crystal  space group  case  theory  remark  result
Ni2AgIn  P-3m1  (10-10) surface, 5.8 Å film  PBEsol  -  surface energy per unit area 1.4 J m⁻²
ScNiC₂  P4/nmm, #129  (100) slab, t_film = 5.0 Å  SG4  -  electronic DOS in a window of about ±0.2 eV centered on the Fermi energy 0.502 states/eV per atom
2H-NbSe₂  P6₃/mmc, #194  substitutional Te on the Se site, 1/16 substitution  TM  doubtful: it includes the strain energy of another functional's geometry  substitution energy E_sub 0.7 eV
LaPdAuIn  R3m, #160  (11-20) slab, t_film = 4.7 Å  PBEsol  -  surface energy per unit area 1.0 J m⁻²